Crystal	Space group	System	Functional	Remark	Result
K2SnTeO6	R3	neutral K-site vacancy (V(K)) (site 2 of 2), 40-atom cell	DFT-PBEsol	-	total magnetization of the cell 1 Bohr magnetons; maximum local spin moment 0.064 Bohr magnetons
TiVRhGa	F-43m	(110) surface, 4.3 Å film	DFT-r2SCAN	-	electronic density of states near the Fermi level (within about 0.2 eV) 0.601 states/eV per atom; spin polarization near the Fermi level 48.98 %; maximum local spin moment 2.374 Bohr magnetons
A15 W3Si	-	-	DFT-HSE06	-	electronic density of states near the Fermi level (within about 0.4 eV) 0.353 states/eV per atom
W3MoSSe7	Cm	neutral Mo-on-W antisite (next to 6 Se), 24-atom cell, from the pure elements	HSE06+D3(BJ)	doubtful: it includes the strain energy of another functional's geometry	E_form -0.38 eV
SrAgSi	P6_3/mmc	-	DFT-PBEsol	-	electronic density of states near the Fermi level (within about 0.4 eV) 0.708 states/eV per atom
ScIBr	P2_1/m	Se incorporated on the Br sublattice (Se(Br)), 1 in 8	rVV10	-	electronic density of states near the Fermi level (within about 0.4 eV) 0.764 states/eV per atom
Li4Sr3Ge2N6	C2/m	C incorporated on the N sublattice (C(N)) (5-fold site), 1 in 18	PBEsol+D3(BJ)	doubtful: it includes the strain energy of another functional's geometry	ΔE_sub 3.42 eV
YSc2Al3N6	P-3m1	neutral Al-on-Y antisite, 48-atom cell	BLYP	-	calculated largest gap near E_F 0.457 eV; calculated highest occupied to lowest unoccupied eigenvalue gap 0.457 eV